Computed values

Compound	Symmetry	System	Method	Remark	Activation energy of diffusion at a fixed vacancy concentration [eV]
Ni2Si (nickel silicide)	Pnma	Sb diffusing by the vacancy mechanism, Sb_Ni + V_Ni start, lowest-energy pair with Sb on the Si site, axes b < a < c	RPBE on r²SCAN geometries	the same calculation in r2SCAN missed its lab check; an upper bound	0.65
RuSi (ruthenium silicide)	Pm-3m	Ni diffusing by the vacancy mechanism, substituting for Ru, as a complex with a vacant Ru site	DFT (r2SCAN)	this method missed its lab check; an upper bound	3.41
W2C (tungsten carbide)	P-31m	In diffusing by the vacancy mechanism, substituting for W, as a complex with a vacant W site	DFT (r2SCAN)	this method missed its lab check	2.73
Ni3Si	Pm-3m	Fe migration by the vacancy mechanism, on Ni's site, paired with a vacancy of Ni	RPBE on r²SCAN geometries	the same calculation in r2SCAN missed its lab check; an upper bound	0.90